Simulation summary

the gas-phase ion-pair formation e⁻ + ZnCl(OtBu) → ZnCl⁻ + OtBu⁺ (rearranged) + e⁻ by r2SCAN-D4//ωB97X-D3(BJ) (remark: not checked against measurements) -> thermodynamic energy threshold E$_{thr}$ at 0 K 7.36 eV
β-Si$_3$N$_4$, $\mathrm{B_{Si}}$–$\mathrm{B_{Si}}$ complex, most stable geometry for each charge state by DD-r2SCAN (remark: the pair may not be bound; not checked against measurements) -> defect relaxation volume in charge state -2 at E$_F$ = E$_{VBM}$ -13.1 Å^3, relaxation volume in charge state -2 with the Fermi level at the conduction band minimum -17.6 Å^3, ∂E^f/∂ε$_{biax}$, (001) plane, tensile ε > 0, q = -2, E$_F$ = VBM 357 meV/%, dE_f/dε for uniaxial stress ∥ [100] (ε > 0 in tension, q = -2, E$_F$ = E$_{VBM}$, min. over orientations) 96 meV/%, max ∂E$_{form}$/∂ε for [100] uniaxial stress, tension positive, maximum taken over orientations, charge state q = -2, ε$_F$ = VBM 112 meV/%
reaction 12 NiSi2(s) + Ni(Me-amd)2(g) → Si3N4(s) + 13 NiSi(s) + 8 SiC(s) + 9 H2(g), Me-amd: N,N'-dimethylacetamidinate by optB88-vdW//rev-vdW-DF2 (remark: this method missed its lab check, putting depositions too far uphill) -> electronic energy of reaction -14.07 eV, Δ$_r$G at 200 °C, p$_i$ = 1 bar for every gas -19.15 eV, Δ$_r$G at 300 °C, p$_i$ = 1 bar for every gas -19.81 eV, Δ$_r$G at 400 °C, p$_i$ = 1 bar for every gas -20.48 eV
ligand-exchange pathway from RhCl(CO)$_2$ + Si$_2$H$_6$ to RhH(CO)$_2$ + SiH$_3$SiH$_2$Cl in the gas phase by r2SCAN-D4//ωB97X-D3(BJ) (remark: not checked against measurements; one step's saddle wasn't found in DFT) -> H(TS) − ΣH(isolated starting reactants) at 298 K for step 2 of 2 on the singlet path -59.0 kJ mol⁻¹
cell of 16 MgO formula units in the NaCl structure with 4 Be substituting for Mg, one quasi-random cell, (001) film clamped to the lattice of NbN, space group P1, pseudocubic axes a ≤ b, single domain at 0 K and fixed strain by DFT (LDA) (remark: the same calculation in r2SCAN+rVV10 missed its lab check; the rock-salt cell is far from its ideal form; r2SCAN+rVV10 misses the rise in permittivity seen in real (Be,Mg)O films) -> avg. static dielectric constant κ 13.5, static relative permittivity along the film normal 9.41, ε$_s$ along a 13.2, b-axis static dielectric constant 18.0, static dielectric tensor component ε$_{cc}$ 9.41
amorphous phase of In-Ga-Zn-O with 1:1:4 cation stoichiometry, Zn atom (bonded to 4 O at 1.88 to 2.08 Å) (the 2nd highest in coupling of 3 such), defect-free quenched configuration #2 by LAK on r2SCAN geometries (remark: such values missed their lab check; a learned potential made the glass) -> ⁶⁷Zn quadrupolar coupling constant C_Q -20.9 MHz
oxygen vacancy with incorporated nitrogen near the interface between amorphous Al$_2$O$_3$ and the amorphous InGaZnO$_4$ beneath it, distance from interface 2 into the amorphous Al$_2$O$_3$: 2.0 Å by DFT-HSE06 (remark: one site in one model; its depth differs with its charge) -> total spin moment in charge state +2 1 μB, distance from the N atom to its nearest bonded neighbor, O, in the +2 charge state 1.406 Å, partial charge of the nitrogen atom from intrinsic atomic orbitals, charge state +2 -0.29 e, highest Hirshfeld atomic spin density, on N, q = +2 0.69 μB
dimerized Si(100)-(2×1) with one terminal Si-Cl bond per dimer atom, etch step (*O)(*Si)(*SiCl)SiCl + HCl(g) → (*O)(*SiCl)SiCl2 + *SiH (HCl breaking the Si-Si back bond; O inserted in one of its back bonds), simulation box with 1.18 nm² in-plane area by r2SCAN+rVV10 -> ΔE$_{ZPE}$, adsorbed reactant to TS -0.07 eV, ZPE(TS) − ZPE(separated reactants) -0.05 eV, zero-point vibrational energy (ZPVE) correction to the pre-reaction adsorption energy 0.02 eV, ΔZPE of reaction, from isolated reactants to product 0.07 eV